Computed values

Task: estimate the vdW-DF-cx result for PbFeSr2O6 [I4/m] (remark: not the ground state).
Answer: net magnetic moment μ 0.31 μB per atom

Q: What does HSE give for GaCr3C2 [P63/mmc] (uniaxial [11-20] strain of +0.5%)?
A: The net magnetic moment μ is 1.05 μB per atom.

Task: estimate the LDA result for PtPdFe4B4 [P4/m] (FM spin arrangement).
Answer: net magnetic moment μ 0.72 μB per atom

Q: What does r²SCAN give for InNi2Pd [P4/mmm]?
A: The net magnetic moment μ is 0.21 μB per atom.

Task: estimate the BEEF-vdW result for CuMn7N2 [P4/mmm] (remark: doubtful).
Answer: net magnetic moment μ 0.58 μB per atom

Task: estimate the GAM result for IrCr5 [P4/mmm] ((100) plane strained biaxially by -3%, remaining dimensions unchanged) (remark: doubtful).
Answer: net magnetic moment μ 0.46 μB per atom

Q: What does HLE17 give for Fe3Mo [Cmcm] (remark: doubtful)?
A: The net magnetic moment μ is 1.69 μB per atom.

Q: What does GGA-PBEsol give for Pd6NiAg [P4/mmm] (remark: doubtful)?
A: The net magnetic moment μ is 0.16 μB per atom.

Task: estimate the HSE result for SnCo [Pm-3m] (using the CoAl cell parameters) (remark: doubtful).
Answer: net magnetic moment μ 0.43 μB per atom

Q: What does LDA give for PtCoRhTa [Pmmm] (uniaxial [001] strain of -0.5%)?
A: The net magnetic moment μ is 0.06 μB per atom.

Task: estimate the GGA-PBEsol result for AgCo8Nb3 [P3m1] (pressure: 12 GPa).
Answer: net magnetic moment μ 0.17 μB per atom

Task: estimate the HSE06+D3(BJ) result for C12H10CuN12 [P-1] ((001) plane strained biaxially by +1.5%, remaining dimensions unchanged).
Answer: net magnetic moment μ 0.03 μB per atom